Computed values

When one adsorbed W atom on an Zr(0001) substrate is calculated with DFT (PBEsol) (remark: functionals disagree on its spin), the nearest-neighbour distance to Zr at the preferred adsorption site is 2.54 Å, the had at the global-minimum site (zero at the clean surface's outermost atom) is 1.63 Å and the abs(μ_spin) on the adatom (Hirshfeld, lowest site) is 0.00 μ_B.